| crystal | symmetry | system | experimental value | functional | remark | result |
|---|---|---|---|---|---|---|
| OsFeMg₂O₆ | No. 146 | - | - | r²SCAN+U | - | calculated least direct gap 1.73 eV |
| PtNa₂S₂ | No. 36 | - | - | HSEsol | - | volume 19.7 Å³ per atom |
| zinc-blende CaO | - | non-spin-polarized | CaO (Fm-3m): cohesive energy 1062 kJ/mol, or 5.503 eV per atom (heats of formation); CaO (cubic, Fm-3m): density 3.34 g/cm³ (298 K) | DFT-r2SCAN | - | density 2.64 g/cm³; cohesive energy 5.43 eV/atom |
| GaNbRh₂ | No. 225 | - | - | DFT-r2SCAN | - | density 10.23 g/cm³; cohesive energy 5.60 eV/atom; states at Fermi level 0.89 per eV per atom |
| ReLi₄O₅ | No. 87 | - | - | DFT-r2SCAN | - | shear modulus 69.1 GPa; Young's modulus 164 GPa |
| NaAcSe2 | R-3m | - | - | r²SCAN+rVV10 | - | density 5.65 g/cm³; energy above competing phases -12 meV/atom; cohesive energy 4.59 eV/atom |
| Sr₂SiSe₄ | No. 4 | - | - | HSEsol | - | net moment 0.00 μB per atom |
| CuU2AsN2 | P63/mmc | - | - | DFT-r2SCAN | the magnetic order is undecided | net moment 0.69 μB per atom |
| IrNi₃Y₂ | No. 166 | element: H | - | DFT-r2SCAN | - | mean binding energy of the H that fills it 0.19 eV |
| TiMn₃Co₂O₈ | No. 12 | - | - | DFT-r2SCAN | - | volume 10.8 Å³ per atom |
| CrF₃ | No. 74 | - | - | a study of an altermagnet's splitting in HSE06 (with r²SCAN+U's k-mesh correction) | from a coarse k-mesh | mean altermagnetic splitting in HSE06 0.014 eV |
| AgZn2GaTe4 | Pmn21 | - | - | DFT-r2SCAN | - | density 5.74 g/cm³; energy above competing phases 9 meV/atom; cohesive energy 2.66 eV/atom |
| Ga₂CoY | No. 63 | - | - | DFT-PBE | - | density 6.83 g/cm³; energy above competing phases 10 meV/atom; cohesive energy 4.15 eV/atom; states at Fermi level 0.86 per eV per atom |
| WFeCl₆ | No. 9 | - | - | r²SCAN+U+rVV10 | - | volume 23.7 Å³ per atom |
| EuRu2Sb2 | I4/mmm | - | - | DFT-r2SCAN | - | density 9.00 g/cm³; energy above competing phases 45 meV/atom; cohesive energy 4.49 eV/atom; states at Fermi level 0.47 per eV per atom |
| Zn₂(OH)₄·5H₂O | No. 5 | - | - | r²SCAN+rVV10 | - | energy of formation -1.13 eV per atom |
| MoIBr₂ | No. 63 | - | - | DFT-HSE06 | - | energy of formation -0.71 eV per atom |
| Sb₂C₆AsF₉ | No. 6 | - | - | r²SCAN+rVV10 | - | shear modulus 30 GPa; Young's modulus 75 GPa |
| AuSc₄Te₂ | No. 140 | - | - | DFT-PBE | - | net moment 0.34 μB per atom |
| NiGd₂ | No. 140 | - | - | DFT-r2SCAN | - | energy of formation -0.17 eV per atom |
| Mg₄P₂Te | No. 227 | - | - | DFT-r2SCAN | - | net moment 0.00 μB per atom |
| PdScY | No. 189 | - | - | DFT-r2SCAN | - | net moment 0.00 μB per atom |
| Li2FeVO4 | Pm | - | - | DFT-r2SCAN | - | density 3.51 g/cm³; cohesive energy 5.14 eV/atom |
| ZnCs₂BrCl₃ | No. 62 | - | - | HSEsol | - | volume 33.9 Å³ per atom |
| DyO₃H₃ | No. 176 | - | - | DFT-r2SCAN | 4f moments left out | net moment 0.00 μB per atom |
| V3Co3Ni2Pt4 | I-4m2 | - | - | DFT-r2SCAN | - | energy of formation -0.35 eV per atom |
| AlAg₂BS₄ | No. 82 | - | - | DFT-r2SCAN | - | energy of formation -0.61 eV per atom |
| Co₃W₂Si | No. 63 | - | - | DFT-r2SCAN | - | volume 11.9 Å³ per atom |
| Th₂MgLi₂N₄ | No. 166 | - | - | HSE06+D3 | - | energy of formation -1.27 eV per atom |
| NbTa₂B₃S₂ | No. 156 | - | - | r²SCAN+rVV10 | - | volume 13.6 Å³ per atom |
| RbRhSb | P4/nmm | - | - | DFT-PBE | - | volume 35.2 Å³ per atom |
| CoFe3O6 | R3 | - | - | r²SCAN+U | - | density 5.48 g/cm³; energy above competing phases 42 meV/atom |